At the r2SCAN meta-GGA level, the Ga-C pair (Ga(Zr)–C(O)) in m-ZrO2 (defect charge +3, O site with CN = 3, host d(O–Zr) = 2.05–2.16 Å) shows a net atomic charge from Bader analysis for one Zr atom 4.0 Å from the center of the defect of 2.68 e, a net atomic charge from Bader analysis for one Zr atom 4.1 Å from the center of the defect of 2.67 e, a net atomic charge from Bader analysis for one O atom 4.2 Å from the center of the defect of -1.33 e and a net atomic charge from Bader analysis for one O atom 5.2 Å from the center of the defect of -1.33 e.
At the RPBE level, a 6-atom Ta cluster on Pt(111) (unreacted with the surface) (remark: the same calculation in r2SCAN+rVV10 missed its lab check; a larger cell may hold a lower, longer shape; rests on an intact structure that is metastable against reacting with the surface) shows an energy of the heaped or upright form relative to the flat-lying form of 0.29 eV.
According to HSE06 on r2SCAN geometries, an O atom (bonded to 3 In and 1 Zn; 2.87 Å from the defect) at interstitial H (charge -1; as a hydroxyl; nearest metals In at 2.6 Å, In at 2.7 Å, In at 2.7 Å, In at 2.8 Å and In at 2.9 Å) in a-In–Ga–Zn–O with cation ratio In:Ga:Zn = 2:3:1 (remark: such values missed their lab check; a learned potential made the glass; it may ionize in a larger cell; metals trap two of the electrons, and in HSE06 such forms are almost never as stable as charge +1; includes a lasting rearrangement of the glass) has a ¹⁷O quadrupole coupling constant (C_Q) of -1.41 MHz.
According to DD-PBE0 on HSE06 geometries, Sb on La's site in hexagonal La2O3 (P-3m1) (charge +1, spin 1/2, about C3v symmetry, nucleus: La with 7 O at 2.38 to 2.78 Å, 5.3 Å from the atom with the most spin, mean of 3 alike) (remark: this charge is never the stable one) has a Voronoi atomic spin population ρ of 0.000 electrons.
According to r2SCAN+rVV10, one H2O molecule in BSG dielectric containing four boron atoms per 15 silicon atoms (represented by Si30B8O72) (at one cell's bottleneck, in a ring of 8 Si, 2 B and 10 O atoms, centred 2.24 Å from the nearest atom of the undisturbed glass, closest contact H to O 2.07 Å) (remark: the glass is a bond-switching model) has a jump distance of 3.1 Å, a largest net host-atom displacement for the hop across the barrier of 0.4 Å, an ETS − E(shallower site) for that single hop at coarser settings of 0.29 eV and an activation energy for that single hop out of the deeper well (coarser computational settings) of 0.46 eV.
At the ωB97M-V//ωB97X-D3(BJ) level, the gas-phase ion-pair formation e⁻ + SiH3(NMe2) → SiH3⁻ + NMe2⁺ (rearranged) + e⁻ (remark: not checked against measurements) shows a thermochemical threshold Eth(0 K) of 8.14 eV.
According to RPBE//rev-vdW-DF2, the splitting of adsorbed TaI2 into adsorbed TaI and one iodine adatom on Al-terminated Al3Ta(110) with aluminum predeposited at an areal density of 17.2 atoms/nm² (lateral cell area: 1.4 nm²) (remark: the surface itself rearranges; an adsorbed state may be short-lived; the products may have a lower form, or attract; the top lies below the separated reactants or products) has a reverse activation energy relative to the separately adsorbed products of -0.18 eV.
At the HSE06 on r2SCAN+rVV10 geometries level, monoclinic (P21/c) ZrO2 with La on 6.25% of the cation sites and compensating vacancies on 1.56% of the O sites (clamped to the polar phase's (001) plane at -3% biaxial strain, in its own lowest orientation, one quasi-random Zr30La2O63 cell) (remark: not checked against measurements) shows an energy referenced to the polar Pca21 film of -19.0 meV per formula unit.
At the r2SCAN+rVV10//rev-vdW-DF2 level, the surface reaction Ta(NH3)F5(ads) → Ta(NH2)(HF)F4(ads) on N-terminated ε-TaN(10-11) (remark: this method puts whole depositions too far uphill) shows an energy change of the surface reaction, each species adsorbed on its own of 1.01 eV.
According to r2SCAN with semicore states, an O atom (bonded to 3 In and 1 Zn at 1.94 to 2.29 Å) in amorphous In-Ga-Zn oxide (In:Ga:Zn = 2:1:3) (defect-free, quenched sample 6) (remark: such values missed their lab check; a learned potential made the glass) has a ¹⁷O quadrupole coupling constant (C_Q) of 3.43 MHz.
According to r2SCAN meta-GGA, a Zn atom (bonded to 4 O; 3.10 Å from the defect) at interstitial H (charge -1; as H on metal; nearest metals In at 1.9 Å, Ga at 1.9 Å, Zn at 2.6 Å, Ga at 2.8 Å and Zn at 3.1 Å) in amorphous In-Ga-Zn oxide (In:Ga:Zn = 1:4:1) (remark: such values missed their lab check; a learned potential made the glass; usually not the lowest form at this charge; includes a lasting rearrangement of the glass) has a zinc-67 quadrupolar coupling C_Q of 16.5 MHz and an EFG asymmetry parameter η of 0.47.
At the ωB97M-V/SMD//B3LYP-D4 level, Mo–O bond cleavage in MoO2(OH)-OMoO2OH (a cluster model of MoO3) by OH⁻ in aqueous solution (4 more waters included explicitly, 1 mol dm⁻³ etchant, proceeds by hydrolysis) (remark: this method missed its lab check; the metal has fewer neighbors than in many solids, so may react far more easily than its film; the metal may hold too few waters; ωB97M-V's barriers on metals are below measured ones; forms with a further bridge, which can be much lower, were left out) shows a gas-phase electronic contribution to ΔG‡ at 25 °C of 46.4 kJ/mol, an implicit-solvent correction to the activation free energy at 25 °C of -1.4 kJ/mol, a ΔZPE term of the free-energy barrier ΔG‡ at 25 °C of -6.4 kJ/mol, a finite-temperature enthalpy correction to the Gibbs free energy barrier (without ZPVE) at 25 °C of 1.2 kJ/mol and an entropic contribution (−TΔS‡) to the Gibbs free energy of activation at 25 °C of -1.8 kJ/mol.
According to rev-vdW-DF2, the band of the Mo-Cl stretch of Cl bonded to Mo (one mode per cell) at the reacting site before the step MoO2Cl* → MoO2* + Cl* (earlier: MoO2Cl2 dissociates at its bond to Cl) on pristine W(110) slab (A_cell = 1.1 nm²) (remark: other bonds also changed, which the equation doesn't show) has a d_avg of the bonds involved in the stretching mode of 2.295 Å.
At the HISS level, an O dangling bond (backed by one Si) with Cl in place of the O near the interface of amorphous SiO2 on monolayer MoS2 (1.5 Å into the amorphous SiO2 from interface 1) (remark: one site in one model; shallow levels aren't counted) shows a stable charge state q for all Fermi levels in the gap of the MoS2 monolayer of 0.00 e.
At the r2SCAN+rVV10 level, Ga-doped tetragonal (P42/nmc) Hf0.75Zr0.25O2 with Ga on 12.5% of cation sites and compensating vacancies on 3.12% of O sites (fully relaxed, single Hf21Zr7Ga4O62 SQS) (remark: the tetragonal cell is distorted, and is tetragonal only on average) shows a Ga effective coordination number of 4.4, an average first-shell bond length of Ga of 1.911 Å, a Hf effective coordination number of 6.6, an average first-shell bond length of Hf of 2.128 Å, a Zr effective coordination number of 6.7 and an average first-shell bond length of Zr of 2.145 Å.
At the r2SCAN-D4//ωB97X-D3(BJ) level, the homogeneous gas reaction in which InF3 and SiCl(CH3)3 swap ligands to yield InClF2 and SiF(CH3)3 (remark: not checked against measurements) shows a ΔH‡(298 K) relative to separated reactants on the singlet surface of -43.8 kJ/mol.
According to HSE06 ΔSCF on r2SCAN+rVV10 geometries, a surface Si atom (bonded to O, Si and 2 Ge, and to N of the adsorbate; 1.1 Å below the adsorbate-free surface's top heavy atom) beside intact adsorbed Hf(NMe2)4 on Si0.5Ge0.5(100) with all dimers as OH–Si–Ge–H, alternating in orientation along the row (surface concentration Γ = 0.82 nm⁻²) (remark: its lab check passed, but had no case like this; one random arrangement of the alloy; at best metastable, as a reacted form is lower) has an EB(Si 2p3/2) (adsorbate-free surface E_vac = 0, calibrated to one experimental line) of 105.20 eV and a Si 2p3/2 core-level shift with respect to the substrate line of 1.47 eV.
At the RPBE on rescaled PBEsol geometries level, a free-standing 3 nm thick (111) film of Co (Fm-3m) (15 atomic layers) (remark: not checked against measurements) shows an energy per atom relative to the bulk crystal at 0 K of 0.083 eV atom⁻¹ and a (E − E_bulk)/A at 0 K (A the nominal surface area) of 1.84 J m-2.
According to transition-state theory on HSE06-D3(BJ)//r2SCAN+rVV10, the reaction N-H* + Ti(NMe2)4 → N-Ti(NMe2)3* + HNMe2 (first ligand exchange) on AlN(10-10), with one NH2 on each top Al and one H on each top N (0.93 nm² cell) (remark: r2SCAN+rVV10 missed its lab check on barriers; other bonds change too; the products lie above the transition state) has a log10(k/s⁻¹) from the adsorbed state at 100 °C of 3.8, a log10(k/s⁻¹) from the adsorbed state at 200 °C of 5.5, a log10(k/s⁻¹) from the adsorbed state at 300 °C of 6.5 and a log10(k/s⁻¹) from the adsorbed state at 400 °C of 7.2.
According to harmonic transition-state theory on RPBE//rev-vdW-DF2, the reaction Ni(iPr-dad)2* → Ni(iPr-dad)* + iPr-dad* on Al/Ni-terminated NiAl(110) precovered with 1.8 CH3CH(CH2)CH3 per nm² (1.64 nm² cell, iPr-dad: 1,4-diisopropyl-1,4-diazabutadiene) (remark: any barrier to entering the layer is left out; DFT didn't follow the whole path; may be too fast, as any rise to the separated fragments isn't counted) has a log10 of the reactive sticking probability at 300 °C, assuming no blocking by the layer of -39.6.
According to r2SCAN+rVV10, the band of the symmetric C-H stretch of CH3 bonded to N (2 modes per cell) at the reacting site after the step SiMe3(NMe2) → SiMe3* + NMe2* on bare GaN(10-10) surface (A_cell = 1.0 nm²) (remark: the product may have lower forms) has a d_avg of the bonds involved in the stretching mode of 1.102 Å and a longitudinal interatomic force constant (Cartesian IFC) of the bond of 27.1 eV/Å².
According to r2SCAN with half a core hole, an O atom (neighbours Ga at 1.86 Å (which has 4 O), Ga at 1.88 Å (4 O), In at 2.10 Å (6 O); 2.23 Å from the defect) at an O vacancy (charge 0; the missing O was bonded to 3 In and 1 Ga; nearest metals In at 1.7 Å, Ga at 2.1 Å, In at 2.3 Å, In at 2.4 Å and Ga at 3.0 Å) in amorphous ternary oxide containing indium and gallium in a mole ratio of 1 to 2 (broadening = 1 eV, energy calibrated to expt. ZnO peak) (remark: such values missed their lab check; a learned potential made the glass) has an O K-edge absorption onset at a cross section of 0.25 Mb of 532.26 eV, a center of mass of the O K-edge XAS spectrum between 528 and 548 eV of 539.19 eV, a position of the 1st of 3 absorption peaks at the O K edge of 535.2 eV, an O K-edge absorption peak energy (2nd of 3 peaks) of 538.8 eV and an E_peak (O K-edge absorption, peak 3 of 3) of 545.9 eV.
At the dielectric-dependent range-separated hybrid r2SCAN level, Ta on W's site in free-standing monolayer WS2 (2H) under 2% biaxial tension (remark: such values missed their lab check) shows a (0/−1) CTL above the VBM of 0.91 eV, a (0/−1) CTL below the CBM of 1.51 eV and a charge-state transition energy E(0/-1) on the absolute vacuum scale of -5.41 eV.
At the rev-vdW-DF2 level, a cluster of 3 Rh atoms on the bare monoclinic WO3(001) surface (lowest total energy among the structures sampled, no cluster-surface reaction) (remark: the same calculation in r2SCAN+rVV10 missed its lab check; an atom lies within the surface; the flat form isn't level) shows a reaction energy for cluster(N) → cluster(N−1) + isolated adatom, all adsorbed of 0.96 eV.